Simulation summary

According to r2SCAN meta-GGA, AuIn3Pd2Sc3 (P-62m, no. 189) has a plasma frequency ω_p of 3.13 eV, an rms band velocity at the Fermi level of 4.03 ×10⁵ m/s, a figure of merit ρ_0λ of 23.8 ×10⁻¹⁶ Ω m², a lowest plasma frequency ω_p of 1.95 eV, a maximum plasma frequency of 4.67 eV and a resistivity × MFP along the best axis of 11.9 ×10⁻¹⁶ Ω m².